DFT results

According to PBEsol, orthorhombic W-Ru-Ir compound W₄RuIr₃ (No. 42) has a calculated band gap of 0.00 eV.

At the HSE12s level, a (110) film of Zr3Ti2Zn (about 9 Å thick, with Hf for the outermost Ti) shows a calculated band gap of 0.00 eV.

According to HSE06, monoclinic strontium calcium magnesium oxide (SrCa₄MgO₆) (No. 12) has a calculated band gap of 5.43 eV.

At the HSE06 level, the (100) surface of Sc2ZrO (Cmmm) (4.8 Å film) shows a calculated band gap of 0.00 eV.

At the HSE06 level, rhombohedral Sr-Rh-Ga compound Sr₂RhGa (No. 160) shows a calculated band gap of 0.00 eV.

According to OFR2, tetragonal Ti-Ni-Al-Ga compound Ti₂Ni₁₂AlGa (No. 139) has a calculated band gap of 0.00 eV.

At the HSEsol level, the (110) tetragonal Mg-Sc-Zn compound Mg₂ScZn surface (No. 99) (13.3 Å film) shows a calculated band gap of 0.00 eV.

According to HISS, the (100) orthorhombic Ta-Nb-Ru compound TaNb₂Ru₅ surface (No. 55) (5.4 Å film) has a calculated band gap of 0.00 eV.

At the HSE06 level, the (010) monoclinic Pb₄SSe₃ surface (No. 12) (6.4 Å film) shows a calculated band gap of 0.52 eV.

According to OFR2, orthorhombic lanthanum iron carbide (LaFe₂C₂) (No. 70) has a calculated band gap of 0.00 eV.

According to HSE06, BaSr3S4 (P63/mmc) has a calculated band gap of 2.82 eV.

At the HSE06+D3(BJ) level, triclinic mercury vanadium oxide (HgVO₃) (No. 2) shows a calculated band gap of 2.82 eV.